{"compound": "Ni5GeAs", "space_group": "P4/mmm", "method": "HSE06", "density of electronic states g(E) within roughly 0.4 eV on either side of the Fermi level [states/eV per atom]": 0.386}
{"compound": "NbMo2Pt", "space_group": "P42/mmc", "method": "optPBE-vdW", "density of electronic states g(E) within roughly 0.4 eV on either side of the Fermi level [states/eV per atom]": 1.135}
{"compound": "TiMoAlN", "space_group": "P63mc", "system": "Sb_{Mo}, 1 in 8", "method": "optB88-vdW", "density of electronic states g(E) within roughly 0.4 eV on either side of the Fermi level [states/eV per atom]": 0.638}
{"compound": "Pt4GaSn", "space_group": "P4/mmm", "system": "neutral Pt-on-Sn antisite, 24-atom cell", "method": "SCAN+rVV10", "density of electronic states g(E) within roughly 0.4 eV on either side of the Fermi level [states/eV per atom]": 0.482}
{"compound": "Au3Ag2In3", "space_group": "P63/mcm", "system": "Zn_{Ag}, 1 in 8", "method": "HSE12s", "density of electronic states g(E) within roughly 0.4 eV on either side of the Fermi level [states/eV per atom]": 0.247}
{"compound": "YSc2ZrSb2", "space_group": "I4mm", "system": "Va_{Y}^{×}, 30-atom cell", "method": "r²SCAN", "density of electronic states g(E) within roughly 0.4 eV on either side of the Fermi level [states/eV per atom]": 1.012}
{"compound": "La3Ti4O12", "space_group": "Amm2", "method": "WC", "density of electronic states g(E) within roughly 0.4 eV on either side of the Fermi level [states/eV per atom]": 0.243}
{"compound": "Ti3VTe8", "space_group": "R-3m", "method": "r²SCAN+D3(BJ)", "density of electronic states g(E) within roughly 0.4 eV on either side of the Fermi level [states/eV per atom]": 0.479, "spin polarization near the Fermi level [%]": 35.87, "largest single-site spin moment (m_max) [Bohr magnetons]": 1.784}